Calculated properties

| formula | symmetry | case | method | remark | result |
|---|---|---|---|---|---|
| HfNb2AlC2 | P63/mmc | - | PBEsol | - | bulk modulus 201 GPa |
| Nb14FePt | P4/mmm | neutral vacant Nb site (Va_Nb) (site 3 of 5), calculated in a cell of 32 atoms | r²SCAN+rVV10 | - | density of states within about 0.4 eV of the Fermi level 0.789 states/eV per atom |
| Hf5Co2Au | I4/mcm | Ga substituting for Au, 1 in 4 | vdW-DF-cx | - | density of states within about 0.4 eV of the Fermi level 1.013 states/eV per atom |
| PdBiAs | P213 | (001) surface, 12.7 Å film | HSE06 | doubtful: it includes the strain energy of another functional's geometry | surface energy 0.51 J/m2 |
| In2CrTeO8 | Cmmm | N substituting for O (N_O) (next to 1 Cr), substituted fraction x = 1/16 | r²SCANh | - | calculated widest gap near the Fermi level 1.651 eV; calculated gap between filled and empty levels 1.651 eV; net spin moment of the cell 3 μB; largest spin moment on one atom 1.869 μB |
| Sc6Al2O | Fm-3m | S substituting for O (S_O), substituted fraction x = 1/4 | SevenNet-l3i5 (machine-learned potential) | - | substitution energy 3.19 eV |
| Zr2Zn3 | Fdd2 | (100) surface, 4.6 Å film | HSE06 | - | work function 4.11 eV |
| NbO | Pm-3m | Li substituting for Nb, 16.7% Li | LDA | - | density of states within about 0.4 eV of the Fermi level 0.394 states/eV per atom |